Simulation summary

DFT-HSE06 gives LiScSi2O6 pyroxene in C2/c, #15 a calculated minimum direct band gap of 7.21 eV.

r²SCAN+U gives KCrF6 in R-3 a calculated minimum direct band gap of 0.83 eV.